First-principles data

| crystal | system | theory | remark | result |
|---|---|---|---|---|
| bare Cu(111) | reaction C4H10O3P* → C4H10O2P* + O* at a full inhibitor layer of butylphosphonic acid (bound by BuPO3H2 → PC4H10O3* + ½ H2; 5.4 per nm²), 1.48 nm² cell | transition-state theory on optB88-vdW//r2SCAN+rVV10 | r2SCAN+rVV10 missed its lab check on layers' densities and losses; other bonds change too; the products may lie far above their lowest places; with estimated vibrations | common logarithm of the rate coefficient for the reverse process (per second) at 250 °C 10.8 |
| Ru(0001)-(2×2)-O (0.25 ML, hcp sites) | reaction Ru(EtCp)2 → C14H17Ru* + H* (by C-H scission, on the surface's metal atoms; Ru(EtCp)2 = bis(ethylcyclopentadienyl)ruthenium) at a full inhibitor layer of aniline (bound by aniline → C6H6N* + ½ H2; 4.0 per nm²), less one molecule per cell,, 10 Pa gas pressure, 1.76 nm² cell | transition-state theory on rev-vdW-DF2//r2SCAN+rVV10 | not checked against measurements; assumes that the H is carried off; with estimated vibrations | base-10 logarithm of the per-site net rate in s⁻¹ at 150 °C, assuming no competing reactions -5.1; base-10 logarithm of the per-site net rate in s⁻¹ at 250 °C, assuming no competing reactions -4.2; base-10 logarithm of the per-site net rate in s⁻¹ at 350 °C, assuming no competing reactions -3.6 |
| bare W(110) | tetrakis(dimethylamido)hafnium adsorbed on a full inhibitor layer of pentanenitrile (bound by BuCN → C5H8N* + ½ H2; 2.7 per nm²), less one molecule per cell,, 1.48 nm² cell, gas at 10 Pa | transition-state theory on optB88-vdW//r2SCAN+rVV10 | not checked against measurements; its electronic state is in doubt; with estimated vibrations | log10 θeq of the intact molecule at 250 °C, neglecting reactions -4.6 |
| amorphous HfO2 with 6.7 OH per nm², carrying the product of O-H* + RuCpEt(CO)2 → O-RuEt(CO)2* + CpH | reaction RuEt(CO)2* + H2 → RuH(CO)2* + C2H6, 10 Pa gas pressure, 1.19 nm² cell | transition-state theory on HSE06-D3(BJ)//r2SCAN+rVV10 | not checked against measurements; one patch of a glass that a learned potential made; the precursor's own reaction is doubtful | base-10 logarithm of the per-site net rate in s⁻¹ at 150 °C, assuming no competing reactions -1.6; base-10 logarithm of the per-site net rate in s⁻¹ at 250 °C, assuming no competing reactions -0.7; base-10 logarithm of the per-site net rate in s⁻¹ at 350 °C, assuming no competing reactions -0.1; base-10 logarithm of the per-site net rate in s⁻¹ at 450 °C, assuming no competing reactions 0.3 |
| α-cristobalite SiO₂(101) with a surface NH₂ density of 4.9 nm⁻² | reaction N-H* + HfCp(NMe2)3 → N-Hf(NMe2)3* + CpH (HfCp(NMe2)3 = (cyclopentadienyl)tris(dimethylamido)hafnium), 10 Pa gas pressure, 1.63 nm² cell | transition-state theory on HSE06-D3(BJ)//r2SCAN+rVV10 | r2SCAN+rVV10 missed its lab check on sticking probabilities; a higher saddle may lie on the way; a lower path may exist; the slab has a lower form; the surface is metastable, as it has a lower form; with estimated vibrations | base-10 logarithm of the per-site net rate in s⁻¹ at 150 °C, assuming no competing reactions -13.5; base-10 logarithm of the per-site net rate in s⁻¹ at 250 °C, assuming no competing reactions -11.7; base-10 logarithm of the per-site net rate in s⁻¹ at 350 °C, assuming no competing reactions -10.5; base-10 logarithm of the per-site net rate in s⁻¹ at 450 °C, assuming no competing reactions -9.6 |
| TiN(100) (clean surface) | Mo(CO)6 adsorbed on a full inhibitor layer of benzenethiol (bound by PhSH → C6H5S* + ½ H2; 2.8 per nm²), 1.78 nm² of surface per supercell | transition-state theory on r2SCAN+rVV10 | not checked against measurements; its electronic state is in doubt; with estimated vibrations | Arrhenius activation energy for molecular desorption (250 °C) 0.40 eV; log10 of the pre-exponential factor for molecular desorption in s⁻¹ at 250 °C 16.4; log10 of the rate coefficient for molecular desorption in s⁻¹ at 150 °C 11.6; log10 of the rate coefficient for molecular desorption in s⁻¹ at 250 °C 12.5 |